| crystal | symmetry | case | method | remark | formation energy [eV] |
|---|---|---|---|---|---|
| AlBSb2 | R3m, no. 160 | neutral antisite boron on the aluminum sublattice, 28-atom supercell, referenced to the pure elements | PBEsol | - | 0.76 |
| Cd6Se5Te | R3 | neutral Te interstitial, 24-atom cell, from the pure elements | r2SCAN | doubtful: it includes the strain energy of another functional's geometry | 2.44 |
| SnInAg9Sb | P4mm, no. 99 | neutral interstitial boron, 24-atom supercell, referenced to the pure elements | PBE | doubtful | 2.27 |
| Ge3Sn | P-4m2 | neutral Ge vacancy (next to 4 Ge), 32-atom cell, Sn-rich | PBE | - | 2.25 |
| Ag2S | Cmcm, no. 63 | neutral antisite sulfur on the silver sublattice (3-fold site), biaxially strained by -1% in the (001) plane, supercell of 24 atoms, sulfur-rich | PBEsol | - | 1.28 |
| Cu7InO4 | C2/m, no. 12 | neutral vacant copper site (site 4 of 4), 24-atom supercell, referenced to the pure elements | MACE-MPA-0+D3(BJ) (machine-learned potential) | - | 0.01 |
| 1T-TiS2 | P-3m1 | neutral S vacancy, under +3% of biaxial strain in the (0001) plane, 27-atom cell, S-rich | MACE-MPA-0 (machine-learned potential) | doubtful: it includes the strain energy of another functional's geometry | 1.27 |
| Bi3SbTe6 | - | neutral vacant bismuth site (site 1 of 3) in a sheet, 20-atom supercell, referenced to the pure elements | r2SCAN | doubtful: it includes the strain energy of another functional's geometry | 2.18 |
| K2PtCl6-type WRb2Cl6 | - | neutral vacant rubidium site, 36-atom supercell, referenced to the pure elements | PBE | doubtful: it includes the strain energy of another functional's geometry | 2.55 |
| hexagonal-diamond Ge | P63/mmc | neutral Cu interstitial, 48-atom cell, from the pure elements | r2SCAN | - | 1.99 |
| W2Mo3N5 | P-6m2 | neutral Mo vacancy (site 1 of 2), 40-atom cell, from the pure elements | PBEsol | - | 0.05 |
| In3NAs2 | P3m1, no. 156 | neutral vacant indium site (next to 4 As), 24-atom supercell, referenced to the pure elements | LDA | doubtful | 1.98 |